Ga$_{2}$Ni$_{2}$Cr (space group Pm, no. 6) by r²SCAN => crystal density 7.54 g/cm^3, energy relative to competing phases 26 meV atom⁻¹, cohesive energy (E$_{coh}$) 3.99 eV per atom, DOS at E$_{F}$ 0.35 per eV per atom
Ta6GeBi (space group P4/nmm) by r²SCAN => mean atomic volume 19.4 Å³ per atom
BaHfWO6 (space group P312) by r²SCAN => crystal density 6.96 g/cm^3, energy relative to competing phases 87 meV atom⁻¹, cohesive energy (E$_{coh}$) 6.81 eV per atom
SnSi$_{3}$ (space group C2, no. 5) by r²SCAN => mean atomic volume 24.8 Å³ per atom
MoIn$_{3}$O$_{6}$ (space group R3, no. 146) by r2SCAN+U => formation energy from the elements -1.90 eV per atom
Rh$_{2}$Co (space group P6$_{3}$/mmc, no. 194) by r²SCAN => incompressibility 249 GPa
Ti$_{12}$Cs$_{23}$O$_{35}$ (space group P1, no. 1) by r2SCAN+U => mean atomic volume 23.4 Å³ per atom
ZrK$_{2}$Cl$_{3}$F$_{3}$ (space group P$\bar{3}$, no. 147) by HSE06 => theoretical band gap 6.06 eV
V$_{3}$Ti$_{2}$P$_{5}$ (space group P6$_{3}$/mmc, no. 194), no spin by r2SCAN+rVV10 => crystal density 4.72 g/cm^3, cohesive energy (E$_{coh}$) 5.24 eV per atom, DOS at E$_{F}$ 0.805 per eV per atom
SnY$_{2}$SrTe$_{2}$ (space group P$\bar{3}$m1, no. 164) by r²SCAN => crystal density 5.44 g/cm^3, energy relative to competing phases 24 meV atom⁻¹, cohesive energy (E$_{coh}$) 4.48 eV per atom, DOS at E$_{F}$ 0.09 per eV per atom
B2As (space group C2/m) by r²SCAN => incompressibility 53 GPa
InSbTe (space group R$\bar{3}$m, no. 166) by r2SCAN+rVV10 => mean atomic volume 34.5 Å³ per atom